Computed values

CdI2-type hafnium diselenide, +1.5% biaxial strain in the (0001) plane by HSE06+D3(BJ) -> theoretical band gap 1.24 eV; vs observed: unstrained HfSe2 (CdI2 type, P-3m1): band gap 1.13 eV (indirect, optical absorption)
SnGeSi (C2/m, no. 12), -1.6% biaxial strain in the (100) plane by LDA -> theoretical band gap 0.00 eV
SrCa2F6 (P-31m), +1.6% biaxial strain in the (0001) plane, other dimensions held by WC -> theoretical smallest direct gap 6.697 eV
AlB2-type scandium diboride by RPA@r2SCAN -> formation energy -0.88 eV/atom; vs observed: formation enthalpy -63.3 kcal/mol, or -0.915 eV/atom (298 K)
MnBa2TeO6 (Fm-3m, no. 225) by HSE06 (remark: not the ground state) -> lattice constant a 8.220 Å, density 6.616 g/cm³, mean distance to the nearest neighbour 2.150 Å, mean distance from Ba to its 12 nearest neighbours 2.909 Å; vs observed: a = 8.19 Å (cubic ordered perovskite)
chalcopyrite copper indium sulfide by PBEsol -> lattice constant a 5.484 Å, lattice constant c 11.05 Å, density 4.845 g/cm³, mean distance to the nearest neighbour 2.334 Å, mean distance from Cu to its 4 nearest neighbours 2.284 Å; vs observed: a = 5.52, c = 11.06 Å (chalcopyrite), density 4.8 g/cm³ (roquesite, given as specific gravity)
ZnCd4STe4 (R3m, no. 160) by HSE06 -> mean electron effective mass 0.13 m_e
Au6PdZn (I4/mmm, no. 139) by r2SCAN (remark: doubtful) -> density of states within about 0.2 eV of the Fermi level 0.298 states/eV per atom
Cd6S3SeTe2 (P3m1, no. 156) by GW (G0W0@r2SCAN) -> theoretical smallest direct gap 0.772 eV
ZnPd2Ni (Fm-3m, no. 225) by r2SCAN -> volume 13.4 Å³/atom
Al4P3As (R-3m, no. 166) by SCAN+rVV10 -> formation energy -0.36 eV/atom
MgHf3N (Pm-3m) by LDA -> lowest optical phonon at the zone centre (negative if imaginary) 132.9 cm⁻¹
Pt4S3Se3Te2 (P3m1, no. 156), on the lattice of Hf4S3Se3Te2 by rVV10 (remark: without LO-TO splitting) -> highest zone-center phonon frequency 286 cm-1
Al7ZnBa2 (P-4m2, no. 115) by PBEsol -> phonon-limited resistivity at 300 K 26.7 μΩ cm
Al4MgSr (P6/mmm, no. 191), -2% uniaxial strain along [11-20] by PET-MAD-S 1.6 (machine-learned potential) -> lowest optical phonon at the zone centre (negative if imaginary) 98.55 cm⁻¹
SnCuYS3 (Ama2, no. 40) by BEEF-vdW -> hole mass (harmonic mean over directions) 0.882 m_e
AgAuMg2 (Fm-3m, no. 225) by LDA+SOC -> density of states within about 0.2 eV of the Fermi level 0.266 states/eV per atom, mean Fermi velocity 12.38 10⁵ m/s
Al4Ga3ZnY2 (P-4m2, no. 115) by r2SCAN -> volume 18.9 Å³/atom
RhSrGe3 (I4mm, no. 107), at 5 GPa by vdW-DF-cx -> volume 19.3 Å³/atom
Cr2NbSi (Ama2, no. 40) by PBEsol (remark: without LO-TO splitting) -> highest zone-center phonon frequency 388 cm-1
SnAu5 (R32, no. 155), at 20 GPa by HSE06 -> theoretical band gap 0.00 eV; vs observed: SnAu5 (R32) at ambient pressure: band gap 0 eV (a metal, no gap)
InTl2KF4 (Pm, no. 6) by PBEsol -> hole mass (harmonic mean over directions) 1.853 m_e, highest zone-centre vibration of the computed cell 279.4 cm⁻¹
SnInP (F-43m, no. 216) by MS2 -> volume 26.6 Å³/atom
AgGa3As2Se2 (P-4m2), +2.4% biaxial strain in the (110) plane by LDA -> volume 23.5 Å³/atom
AlGa2Tl2As5 (R3m, no. 160), on the lattice of Tl2Ga2AlSb5 by r2SCAN (remark: without LO-TO splitting) -> highest zone-center phonon frequency 286 cm-1
GaAuTi4C2 (P-6m2, no. 187) by AM05 -> volume 13.4 Å³/atom
MnCa2O3 (Immm, no. 71) by r2SCAN+rVV10 -> density of states within about 0.2 eV of the Fermi level 0.119 states/eV per atom, spin polarisation near the Fermi level 3.24 %, largest spin moment on one atom 3.077 μB
GaAu2Ca2 (C2/m, no. 12) by HSE12s -> theoretical band gap 0.00 eV
CdZn4Se4Te (R3m), -0.8% biaxial strain in the (11-20) plane by PBEsol -> volume 24.3 Å³/atom
SnAgNi2 (P63/mmc, no. 194) by HSE06 -> density of states within about 0.2 eV of the Fermi level 0.438 states/eV per atom
PbV2O6 (lead metavanadate) (C222, no. 21) by PBEsol -> highest zone-centre vibration of the computed cell 952.6 cm⁻¹
Sn8PtCu (C222, no. 21) by LDA -> volume 22.9 Å³/atom